MgMnTe₂ [P3̄m1] by PET-OMat-S (machine-learned potential) (remark: not the ground state) -> bulk modulus 47 GPa
Hf₂LaO₇Sc [C2/c], C2-type order, 33% pairs of dissimilar atoms by PBEsol -> energy difference ΔE with respect to the C2 arrangement having 100% dissimilar-atom pairs 37.63 meV atom⁻¹
IrPdRuSi₆ [P3m1] by LDA -> cell volume per atom 15.0 Å³/atom
AlLaO₆Sc₂ [R3] by PBEsol (remark: doubtful: it includes the strain energy of another functional's geometry) -> heat of formation -3.36 eV atom⁻¹
Cd2Cl3Br [P-6m2] by PBE (remark: doubtful) -> direction-averaged hole mass m_h (harmonic mean) 3.322 m₀
AuC₄Cs₄Rh [P3̄m1] by PBEsol (remark: doubtful) -> direction-averaged hole mass m_h (harmonic mean) 0.675 m₀
Hf3ZrCN3 [R3m], -0.5% uniaxial strain along [0001] by PET-OMat-S (machine-learned potential) -> cell volume per atom 12.0 Å³/atom
NTiW [Cm], -2.25% (001) biaxial strain by LAK -> density of states N(E) averaged over approximately E_F ± 0.2 eV 0.312 states/eV per atom
Bi₂FeLaO₆ [R3] by PET-OMat-S (machine-learned potential) (remark: without LO-TO splitting) -> highest-frequency Γ mode without LO–TO splitting 554 cm⁻¹
Na2LiGa3S3Se3 [P31c] by PBE -> direction-averaged hole mass m_h (harmonic mean) 0.478 m₀, energy difference ΔE with respect to the P31m arrangement having 67% dissimilar-atom pairs -1.010 meV atom⁻¹
WMoS2Se2 [P3m1], +2.4% biaxial strain in the (0001) plane by SevenNet-l3i5+D3(BJ) (machine-learned potential) -> energy relative to the unstrained structure 14.74 meV atom⁻¹, average in-plane stress (σ_xx + σ_yy)/2 (tensile > 0) 5.055 GPa
Bi₂O₆RuSc [R3] by SevenNet-0 (machine-learned potential) -> cell volume per atom 13.4 Å³/atom